Computed values

| Crystal | Space group | Case | Method | Remark | Result |
|---|---|---|---|---|---|
| bare NiSi(010), in the setting Pnma, whose b is the shortest axis | - | C atom (bonded to H, C and Co, and to Si of the surface) of intact adsorbed dicobalt hexacarbonyl tert-butylacetylene, coverage 0.44 per nm² | PBEsol ΔSCF on r2SCAN+rVV10 geometries | its lab check passed, but had no case like this; the thin slab distorts; the surface is metastable, as it has a lower form; partly dissociated, with a bond stretched by over 18%; a bond of the surface opens | C 1s core-level binding energy (CLBE, Fermi-level reference, aligned to one measured peak) 283.12 eV |
| Hf–N bond scission in HfF3-NHHf(OH)3 (oxidized Hf nitride surface cluster) by aqueous H2O2 with retention of the O–O bond | - | microsolvated by 3 extra waters, 1 mol/L etchant, metal binds the entering ligand first | LC-ωPBE-D3(BJ)/SMD//B3LYP-D4 | this method missed its lab check; includes the metal's uptake of water; the metal may hold too few waters; forms with a further bridge, which can be much lower, were left out | Gibbs free energy of the product complex relative to the separated reactants at 25 °C -257.8 kJ mol⁻¹ |
| non-crystalline Ga-Zn oxide of metal composition Ga:Zn = 5:1 | - | O atom (neighbours Ga at 1.84 Å (which has 4 O), Ga at 1.86 Å (4 O), Zn at 1.99 Å (4 O)), quenched structure 4, no defects, broadening of 1 eV, energy axis shifted so the ZnO peak matches experiment | r2SCAN with half a core hole | such values missed their lab check; a learned potential made the glass | O K-edge onset energy (σ = 0.25 Mb) 533.08 eV; O K-edge absorption centroid position in the 528–548 eV window 539.19 eV; 1st peak energy in O K-XANES (of 4 peaks) 535.7 eV; O K-edge photoabsorption peak location (no. 2 of 4) 537.4 eV; energy of the 3rd of 4 absorption maxima at the oxygen K edge 544.1 eV; 4th peak energy in O K-XANES (of 4 peaks) 546.6 eV |
| N,H-codoped monoclinic ZrO2 (P21/c) with N on 1.56% and H on 1.56% of anion sites | - | no external stress, supercell composition Zr32O62NH | HSE06 on r2SCAN+rVV10 geometries | not checked against measurements | ΔE_HOMO relative to the polar Pca2_1 phase, aligned at the anions -0.11 eV; conduction band minimum relative to that of the polar Pca21 phase (aligned at the anions) -0.16 eV |
| the gas-phase protolysis Mo(OH)2Cl3 + H2O → Mo(OH)3Cl2 + HCl | - | - | ωB97M-V//ωB97X-D3(BJ) | this method missed its lab check on transition metals' reaction enthalpies | enthalpy change from reactants to products at 298 K 3.3 kJ mol⁻¹; ΔG of reaction at 100 °C and 1 bar 6.2 kJ mol⁻¹; ΔG of reaction at 200 °C and 1 bar 6.7 kJ mol⁻¹; ΔG of reaction at 300 °C and 1 bar 7.2 kJ mol⁻¹; ΔG of reaction at 400 °C and 1 bar 7.5 kJ mol⁻¹ |
| gaseous Sb(SiMe3)3 | - | name: tris(trimethylsilyl)antimony | binary-encounter-Bethe (BEB) theory on G0W0 levels//ωB97X-D3(BJ) | not checked against measurements | electron collisional ionisation rate coefficient in a Maxwellian plasma with kT_e = 2 eV 2.2e-15 m³/s; electron collisional ionisation rate coefficient in a Maxwellian plasma with kT_e = 3 eV 1.4e-14 m³/s; electron collisional ionisation rate coefficient in a Maxwellian plasma with kT_e = 5 eV 7.9e-14 m³/s; electron collisional ionisation rate coefficient in a Maxwellian plasma with kT_e = 10 eV 3.7e-13 m³/s |
| HfI4 + (CH3)2NNH2 → Hf(CH3N(CH3)NH)I3 + HI (protonolysis, gas phase) | - | - | PBE0-D3(BJ)//ωB97X-D3(BJ) | the same calculation in ωB97M-V missed its lab check on activation energies | relative enthalpy ΔH of the singlet TS in step 1 of 2 at 298 K (separated reactants as zero) -6.0 kJ mol⁻¹ |
| tetragonal SrTiO3 | I4/mcm | Tc on Ti's site, charge +3, atom: O with 1 Tc at 1.86 Å, 1 Ti at 2.16 Å and 4 Sr at 2.75 to 2.90 Å, 1.9 Å from the defect | r²SCAN | - | ground-state partial charge on oxygen from Bader analysis -1.12 e; change in O Bader charge relative to the perfect crystal 0.19 e |
| Al(CH3CH(CH2)CH3)3 adsorbed on Al/Sc-terminated Al3Sc(111) precovered with 2.0 (MeCp) per nm² | - | slab area 2.03 × 10⁻¹⁴ cm² per cell | rev-vdW-DF2 | - | q_Bader(ads) -0.33 e; change in work function due to adsorption 0.04 eV; highest harmonic vibrational frequency of the adsorbate 3016 cm^-1 |
| gallium monoarsenide | - | N_As-Be_Ga, charge -1, C3v symmetry, local vibrational mode: the 3rd highest of 4 | RPBE at r2SCAN's lattice | - | harmonic mode frequency ω (64-site supercell, Brillouin zone sampled at one point) 379 cm^-1 |
| O-exchanged, initially bare ZrN(100) (1.2 N nm⁻² replaced) | - | reaction N(surface) + 1/2 O2(g) → O(surface) + 1/2 N2(g), periodic surface cell, 0.84 nm² in area | rev-vdW-DF2//r2SCAN+rVV10 | not checked against measurements | average reaction energy from zero to this coverage -1.96 eV |
| amorphous Ga-Zn oxide (Ga:Zn = 1:5) | - | O atom (neighbours Ga at 1.86 Å (which has 4 O), Zn at 2.02 Å (4 O), Zn at 2.11 Å (4 O), Zn at 2.14 Å (4 O)), defect-free, quenched sample 6, 1 eV broadening, energy scale calibrated to ZnO's measured peak | LAK with a full core hole on r2SCAN geometries | not checked against measurements; a learned potential made the glass | X-ray absorption cross-section σ at O K-edge peak 1 of 2 1.37 Mb; O K-edge XAS peak cross-section (peak 2 of 2) 0.40 Mb |